Calculated properties

[r2SCAN shifted to the HSE06 gap] TlCuGaF6 (space group C2, monoclinic): direct absorption edge (α = 1 μm⁻¹) = 4.15 eV, computed absorption onset energy minus bandgap = 0.03 eV, direct absorption edge (α = 10 μm⁻¹) = 6.94 eV, direct optical absorption coefficient α at λ = 589 nm = 0.00 per μm, photovoltaic efficiency limit of a 0.5 μm film from direct optical transitions = 0.0 %
[r2SCAN shifted to the HSE06 gap] RaC2O4·H2O (space group C2/m, monoclinic): n (λ = 589 nm, E at 53° to a) = 1.52, refractive index along the b axis at 589 nm = 1.64, refractive index (589 nm, 21° from c) = 1.79
[r2SCAN+rVV10 shifted to the HSE06 gap] C9H15NO7 (space group Cc, monoclinic): n (λ = 589 nm, E at 30° to a) = 1.56, refractive index along the b axis at 589 nm = 1.61, refractive index (589 nm, 27° from c) = 1.66
[r²SCAN] Al2SnO5 (space group Cmcm, orthorhombic): O 2p orbital occupancy per atom = 5.1, O 2p-band center vs. VBM (occupied states) = -2.23 eV
[r2SCAN+rVV10] Sr8AgN2 (space group C2/m, monoclinic): shortest Sr–N bond length = 2.35 Å, shortest Sr–Ag bond length = 3.12 Å
[r²SCAN] Sc2MgSnN (space group P4/mmm): incompressibility = 105 GPa
[r2SCAN+rVV10] CdZnSe2 (space group I-42d, tetragonal): shear modulus μ = 20.9 GPa, Young's modulus of elasticity = 56.2 GPa, Poisson coefficient = 0.35, D_calc = 5.53 g/cm^3, bulk modulus = 60.6 GPa, universal elastic anisotropy index = 1.0
[r²SCAN] PrCuAl3 (space group I4mm): colour parameter L* = 80, a* value = 0.00, CIELAB yellow-blue coordinate b* = 0.00, C* value in CIELAB color space = 0.00
[r²SCAN] La2C2Se (space group C2/c, monoclinic): unscreened Drude plasma energy = 1.85 eV, unscreened plasma energy (minimum over polarisation directions) = 0.84 eV, energy of the lowest-lying plasmon = 2.31 eV, width of the transparent window on the high-energy side of the plasmon = 0.00 eV, localized surface plasmon resonance quality factor −ε_1/ε_2 at 633 nm = 0.27, total solar absorptance of an opaque surface = 54 %
[r²SCAN] MgHf2Pd3 (space group P-3m1, trigonal): orbital-resolved DOS at E_F for Hf 5d (eV⁻¹ per Hf atom) = 0.96, orbital-resolved DOS at E_F for Pd 4d (eV⁻¹ per Pd atom) = 0.22
[r²SCAN] Zn2InRuO6 (space group C2/c, monoclinic): b-axis electron effective mass = 4.5 m₀, electron m* at 14° relative to [101] = 4.7 m₀, electron m* at 17° relative to [10−1] = 15 m₀
[r2SCAN+U] BaZnMnF6 (space group P312, trigonal): enthalpy of formation = -3.2 eV per atom
[r²SCAN] Pt5AlSi (space group P4/mmm, tetragonal): optical reflectivity R at 450 nm = 61 %, optical reflectivity R at 550 nm = 58 %, optical reflectivity R at 633 nm = 61 %, optical reflectivity R at 650 nm = 62 %
[r²SCAN] Ti6RhPd (space group Cmmm, orthorhombic): computed electronic band gap = 0.0 eV
[r²SCAN] Sc2Pt2Ga3Si (space group Cm, monoclinic): small-sphere absorption in water over the 400–700 nm range = 13 μm²/μm³, small-sphere absorption in water over the 700–1350 nm range = 4.8 μm²/μm³
[r²SCAN] BaCuAgAs2 (space group I-4m2, tetragonal): ε_1 at 633 nm = 3.8, imaginary part of the dielectric function at 633 nm = 13
[r2SCAN+rVV10] CaAgBi2 (space group P4/mmm, tetragonal): ε_1 at 633 nm = -7.8, imaginary part of the dielectric function at 633 nm = 9.7
[r²SCAN] MnNiIrGa (space group I-4m2, tetragonal): mean imaginary dielectric constant ε₂ due to interband transitions at wavelengths of 800 to 2500 nm = 36
[r²SCAN] Ca2Cu5Zn12 (space group R-3m, rhombohedral): colour parameter L* = 88, a* value = 2, CIELAB yellow-blue coordinate b* = 11, C* value in CIELAB color space = 11
[r²SCAN] La2YPd4Sn3 (space group P-4m2, tetragonal): ε_1 at 633 nm = -2.0, imaginary part of the dielectric function at 633 nm = 12
[r2SCAN+U] Rb2CdMnF6 (space group Fm-3m): hull distance = 0.0 meV/atom, D_calc = 4.64 g/cm^3
[r2SCAN+rVV10 shifted to the HSE06 gap] Ge(SH)2S (space group Imm2, orthorhombic): long-wavelength refractive index = 2.13, ε_inf = 4.55, real refractive index (589 nm) = 2.22, long-wavelength birefringence = 0.059, birefringence Δn at 589 nm = 0.105, direct absorption edge (α = 1 μm⁻¹) = 2.72 eV
[r²SCAN] Li2MgZnCl6 (space group R3, rhombohedral): hole eff. mass (ab plane) = 4.1 m₀, effective mass of holes in the c direction = 2.1 m₀
[r²SCAN] Mg3Au2Al7 (space group R-3m): ε_1 at 633 nm = -24, imaginary part of the dielectric function at 633 nm = 33